HfPdAu2 [Pmmn]; r2SCAN+rVV10; density of states within about 0.2 eV of the Fermi energy 0.373 states/eV per atom
TiCuAl2 [R-3m], (11-20) surface, 7.1 Å film; HISS; density of states within about 0.2 eV of the Fermi energy 0.463 states/eV per atom
tetragonal ZrNiSi [No. 139]; r²SCAN; density of states within about 0.2 eV of the Fermi energy 0.641 states/eV per atom
(010)-oriented monoclinic InSn3Bi surface [No. 11], 8.0-Å-thick slab; r²SCAN (remark: doubtful: the cells may differ in a second way, such as a distortion that only some of them made, so their differences needn't come from the stated change); density of states within about 0.2 eV of the Fermi energy 0.350 states/eV per atom
CaAgCuSi2 [I-4m2]; AM05; density of states within about 0.2 eV of the Fermi energy 0.284 states/eV per atom
MgTi2C [R-3m], (11-20) surface, 9.2 Å film; HSE; density of states within about 0.2 eV of the Fermi energy 0.602 states/eV per atom
VRh [Cmmm]; HSE; density of states within about 0.2 eV of the Fermi energy 0.262 states/eV per atom; Fermi-surface average of vF 4.752 10⁵ m/s
TaAu, (101)-cut slab, slab thickness ca. 12 Å, Miller indices {111} in the underlying cubic lattice, Nb substitution at the outermost Ta positions; LDA; density of states within about 0.2 eV of the Fermi energy 0.796 states/eV per atom
tetragonal Ti4MoIr5 [No. 123]; r2SCAN+SOC; density of states within about 0.2 eV of the Fermi energy 0.826 states/eV per atom
(010)-oriented orthorhombic Au2GaSn2 surface [No. 36], 13.0-Å-thick slab; r2SCAN+SOC; density of states within about 0.2 eV of the Fermi energy 0.300 states/eV per atom
Cu4Al, (110)-cut slab, slab thickness ca. 12 Å, Miller indices {210} in the underlying cubic lattice, Ir substitution at the outermost Cu positions; r²SCAN; density of states within about 0.2 eV of the Fermi energy 0.447 states/eV per atom
(010)-oriented monoclinic Ni2AlP surface [No. 14], 10.9-Å-thick slab; GGA-PBEsol; density of states within about 0.2 eV of the Fermi energy 0.434 states/eV per atom
(010)-oriented monoclinic Zr2CoGa surface [No. 11], 7.5-Å-thick slab; r²SCAN; density of states within about 0.2 eV of the Fermi energy 0.879 states/eV per atom
Fe3SnGe, (10-11)-cut slab, ~8 Å thick, indexed on the ordered crystal's axes, outermost Fe replaced by Os; HSE; density of states within about 0.2 eV of the Fermi energy 0.367 states/eV per atom; spin polarization around the Fermi energy -5.57 %; maximum site-projected spin moment 2.961 μB
(101)-oriented tetragonal In2AlTe4 surface [No. 121], 5.7-Å-thick slab; TM; density of states within about 0.2 eV of the Fermi energy 0.613 states/eV per atom
(101)-oriented tetragonal ZrNb4Mn5 surface [No. 123], 11.9-Å-thick slab; HSE; density of states within about 0.2 eV of the Fermi energy 0.319 states/eV per atom; spin polarization around the Fermi energy -19.10 %; maximum site-projected spin moment 4.190 μB
Ag3Sn, (0001) film, about 7 Å thick, with Pb for the outermost Sn; r2SCAN+rVV10 (remark: doubtful); density of states within about 0.2 eV of the Fermi energy 0.420 states/eV per atom
(100)-oriented tetragonal Cs2IrClBr5 surface [No. 107], 11.0-Å-thick slab; BEEF-vdW; density of states within about 0.2 eV of the Fermi energy 0.830 states/eV per atom; spin polarization around the Fermi energy -86.55 %; maximum site-projected spin moment 0.637 μB
tetragonal WIr5Al4 [No. 123]; r2SCAN+D3(BJ)-ATM; density of states within about 0.2 eV of the Fermi energy 0.205 states/eV per atom
(0001)-oriented hexagonal Mg3Zr4 surface [No. 176], 7.5-Å-thick slab; rev-vdW-DF2; density of states within about 0.2 eV of the Fermi energy 1.109 states/eV per atom
Sr2PdNiAs4 [Amm2]; GGA-PBEsol; density of states within about 0.2 eV of the Fermi energy 0.367 states/eV per atom
(10-10)-oriented hexagonal LaCuIn surface [No. 189], 12.9-Å-thick slab; AM05; density of states within about 0.2 eV of the Fermi energy 0.793 states/eV per atom
(11-20)-oriented rhombohedral Ir2CoPt surface [No. 160], 5.4-Å-thick slab; GGA-PBEsol; density of states within about 0.2 eV of the Fermi energy 1.428 states/eV per atom; spin polarization around the Fermi energy -12.76 %; maximum site-projected spin moment 1.894 μB
RuIr3Co, (001)-cut slab, ~10 Å thick, indexed on the ordered crystal's axes, outermost Ir replaced by Ni; HSE; density of states within about 0.2 eV of the Fermi energy 0.458 states/eV per atom; spin polarization around the Fermi energy -1.01 %; maximum site-projected spin moment 2.304 μB
triclinic TaNb3Mo [No. 2]; HISS+SOC; density of states within about 0.2 eV of the Fermi energy 0.884 states/eV per atom
ScCoC2 [P4/nmm], (100) surface, 11.6 Å film; LDA; density of states within about 0.2 eV of the Fermi energy 0.289 states/eV per atom
(11-20)-oriented hexagonal Ti4SbN2S surface [No. 187], 4.8-Å-thick slab; HSE; density of states within about 0.2 eV of the Fermi energy 0.313 states/eV per atom
SrAg2GaS4, (100)-cut slab, ~10 Å thick, indexed on the ordered crystal's axes, outermost S replaced by O; GGA-PBEsol; density of states within about 0.2 eV of the Fermi energy 0.381 states/eV per atom
Ir4Ni5 [I4/mmm], (110) surface, 16.5 Å film; r2SCAN+rVV10; density of states within about 0.2 eV of the Fermi energy 1.483 states/eV per atom
(110)-oriented cubic HfFeRhAl surface [No. 216], 6.5-Å-thick slab; r²SCAN; density of states within about 0.2 eV of the Fermi energy 0.562 states/eV per atom; spin polarization around the Fermi energy -9.17 %; maximum site-projected spin moment 2.335 μB
(11-20)-oriented trigonal Ba2Rh surface [No. 164], 4.4-Å-thick slab; HSE; density of states within about 0.2 eV of the Fermi energy 0.941 states/eV per atom
(10-10)-oriented hexagonal Zr6CuAs2 surface [No. 189], 6.4-Å-thick slab; GGA-PBEsol; density of states within about 0.2 eV of the Fermi energy 1.506 states/eV per atom